First-principles data

crystal, theory, transition-state Al–F bond length for the bond being broken [Å], "absolute value of the transition-state imaginary frequency, frozen slab [cm⁻¹]", net adsorbate charge at the transition state from Bader analysis [e], E_ZPE(TS) − E_ZPE(IS) [eV]
dissociation of adsorbed Al(N(CH3)2)F into adsorbed Al(N(CH3)2) and an adsorbed F atom on Al-terminated D023-ZrAl3(110), rev-vdW-DF2, 2.84, 46, -1.31, -0.03